DFT results

[r2SCAN meta-GGA] Al28.57Mg14.29O57.14 glass (at.%), Ag(i) defect, mean value for the sites sampled (remark: the same calculation in HSE06 failed its lab check; a learned potential made the glass): (3+/2+) charge transition level above the VBM = -0.63 eV, (3+/+) charge transition level above the VBM = -0.46 eV